Calculated properties

PBE0-D3(BJ) on r2SCAN+rVV10 geometries gives one Ar atom in low-density amorphous form of SiO2 (at the bottleneck of one simulation cell, within a ring of 10 Si and 10 O, centered 2.87 Å from the nearest atom of the unperturbed glass, shortest contact Ar···O 2.97 Å) (remark: not checked against measurements; the glass is a bond-switching model; the top is approximate, as no saddle converged) a percolation barrier for permeation through the glass, measured from the free gas of -0.04 eV and an activation energy for diffusion, from the most stable site to the top of the easiest path through the glass of 0.19 eV.